Calculated properties

Task: estimate the r²SCAN+rVV10 and HSE06 result for RbFeS2 (Immm) (remark: has imaginary modes).
Answer: highest polar longitudinal optical phonon frequency 406 1/cm